Calculated properties

A Ga atom (with a share of the trapped electrons; neighbours O at 1.85, 1.88 and 2.02 Å; nearest metal In at 2.88 Å; 1.4 Å from the defect) at an O vacancy (charge 0; the missing O was bonded to 2 In and 1 Ga; nearest metals Ga at 1.4 Å, In at 1.7 Å, In at 2.3 Å, Ga at 3.3 Å and Zn at 3.8 Å) in InGaZnO4 (amorphous, low density, 4.75 g/cm³) was studied in r2SCAN (remark: not checked against measurements; a learned potential made the glass; with the core hole its sign may differ), where its initial-state ΔBE(Ga 1s) vs. the Ga mean in the defect-free film equals 0.37 eV and its defect-induced initial-state shift in the Ga 1s binding energy of the same atom equals 0.55 eV.